DFT results

With DFT (LDA), we obtain for γ-TiAl in P4/mmm (at 20 GPa) (remark: without LO-TO splitting) an ω_max(Γ) of 398 cm⁻¹.
Calculations on Zr2Mo2CN in I-4m2 with MACE-MPA-0 (machine-learned potential) (remark: without LO-TO splitting) yield an ω_max(Γ) of 593 cm⁻¹.